DD-PBE0 on HSE06 geometries run on AlN, Li(Al)-B(Al) complex, charge 0, spin 1, about C1 symmetry, nucleus: Al with 4 N at 1.87 to 1.91 Å, 3.03 Å from the atom with the most spin (remark: the isotropic part lacks core polarization) finished: isotropic component of the aluminum-27 hyperfine interaction = -14.0 MHz, ²⁷Al anisotropic hyperfine constant b (A∥ = a + 2b) = 0.56 MHz
r2SCAN on HSE06 geometries run on α-Al2O3, Zr(Al)-Zn(Al) complex, charge +1, spin 1/2, about C1 symmetry, nucleus: Al with 6 O at 1.85 to 2.02 Å, 2.02 Å from the atom with the most spin (remark: the isotropic part lacks core polarization) finished: isotropic component of the aluminum-27 hyperfine interaction = -8.37 MHz, ²⁷Al anisotropic hyperfine constant b (A∥ = a + 2b) = 0.58 MHz